Calculated properties

| Compound | Space group | Case | Method | Remark | Result |
|---|---|---|---|---|---|
| L12 TiPd₃ | Pm3̄m, no. 221 | - | rSCAN | - | DOS near E_F (about ±0.2 eV) 0.513 states/eV per atom; average Fermi velocity 2.279 10⁵ m/s |
| As2 Ga3 In1 N2 | Cmm2, no. 35 | - | vdW-DF2 | - | DOS near E_F (about ±0.2 eV) 0.164 states/eV per atom |
| Au1 Ca2 Pt1 | Amm2, no. 38 | +2.4% strain applied along the [100] axis | optB88-vdW | - | DOS near E_F (about ±0.2 eV) 0.363 states/eV per atom; average Fermi velocity 6.680 10⁵ m/s; uniaxial stress (tension positive) 1.355 GPa |
| Mo2IrO6 | P-3m1 | - | SCAN | not the ground state | DOS near E_F (about ±0.2 eV) 0.166 states/eV per atom; spin polarization P close to the Fermi level -16.07 %; max. atomic spin moment m_s 1.773 μB |
| Co1 Ir1 Ru4 Si2 | P4̄m2, no. 115 | with the lattice vectors of Fe₄IrCoSi₂ | DFT (LDA) | - | DOS near E_F (about ±0.2 eV) 1.504 states/eV per atom; spin polarization P close to the Fermi level -27.60 %; max. atomic spin moment m_s 0.967 μB |
| Mo2 Re1 S4 Se2 | Cm, no. 8 | at 2 GPa | DFT (LDA) | - | DOS near E_F (about ±0.2 eV) 0.551 states/eV per atom |
| Ag1 Ni1 Sc2 | P4/mmm, no. 123 | - | TM | - | DOS near E_F (about ±0.2 eV) 0.716 states/eV per atom; average Fermi velocity 4.959 10⁵ m/s |
| Au1 Nb6 Pd3 | Amm2, no. 38 | - | optB88-vdW | doubtful | DOS near E_F (about ±0.2 eV) 0.817 states/eV per atom |
| Co1 Ni4 Pt3 | Imm2, no. 44 | - | DFT-PBEsol | - | DOS near E_F (about ±0.2 eV) 1.324 states/eV per atom; spin polarization P close to the Fermi level -59.71 %; max. atomic spin moment m_s 1.892 μB |
| Au5 Pd2 W1 | Fmmm, no. 69 | - | DFT (LDA) | - | DOS near E_F (about ±0.2 eV) 0.698 states/eV per atom |
| S4 Se2 Ti3 | P3m1, no. 156 | - | r2SCAN+D3(BJ) | - | DOS near E_F (about ±0.2 eV) 0.290 states/eV per atom |
| C15 LuNi₂ | - | - | PBEsol+SOC | - | DOS near E_F (about ±0.2 eV) 0.616 states/eV per atom |
| Al1 Cu1 O1 Se1 | P4/nmm, no. 129 | at 2 GPa | DFT (LDA) | - | DOS near E_F (about ±0.2 eV) 0.245 states/eV per atom |
| Ti5Mo3 | P4/mmm | -1.5% uniaxial strain along [001] | DFT-HSE06 | - | DOS near E_F (about ±0.2 eV) 0.924 states/eV per atom |
| C1 N1 S2 Y4 | P2/m, no. 10 | (001) biaxial strain, ε = +0.8% | DFT-PBEsol | - | DOS near E_F (about ±0.2 eV) 0.209 states/eV per atom; E_strained − E_unstrained 1.710 meV atom⁻¹; average in-plane stress (σ_xx + σ_yy)/2 (tensile > 0) 1.926 GPa |
| C1 Si4 Sn1 | Imm2, no. 44 | (001) biaxial strain, ε = -3.6% | DFT (LDA) | - | DOS near E_F (about ±0.2 eV) 0.219 states/eV per atom; average in-plane stress (σ_xx + σ_yy)/2 (tensile > 0) -7.218 GPa |
| C1 Pb2 Si1 | R3m, no. 160 | at 1.5 GPa | DFT (LDA) | - | DOS near E_F (about ±0.2 eV) 0.301 states/eV per atom |
| Au1 Cu2 Ga1 S4 | I4̄2m, no. 121 | - | optB88-vdW | - | DOS near E_F (about ±0.2 eV) 0.653 states/eV per atom |
| Co1 La2 Mg1 O6 | R3̄, no. 148 | +1.6% axial strain along [0001] at fixed cross-section | DFT-r2SCAN | - | DOS near E_F (about ±0.2 eV) 0.571 states/eV per atom; spin polarization P close to the Fermi level -100 %; max. atomic spin moment m_s 0.750 μB |
| Cu4 In1 Sb1 Sn2 | Pmm2, no. 25 | - | DFT-HSE06 | - | DOS near E_F (about ±0.2 eV) 0.256 states/eV per atom |
| Ti₂AlC MAX phase | - | - | r2SCAN+rVV10 | - | DOS near E_F (about ±0.2 eV) 0.323 states/eV per atom |
| Au3 Ga1 | Immm, no. 71 | - | optB86b-vdW | - | DOS near E_F (about ±0.2 eV) 0.231 states/eV per atom; average Fermi velocity 8.429 10⁵ m/s |
| Al1 Ga2 Ni3 | P4/mmm, no. 123 | at 2.5 GPa | DFT (LDA) | - | DOS near E_F (about ±0.2 eV) 0.428 states/eV per atom |
| Al1 Cu1 Zr1 | Imma, no. 74 | - | DFT (LDA) | - | DOS near E_F (about ±0.2 eV) 1.148 states/eV per atom |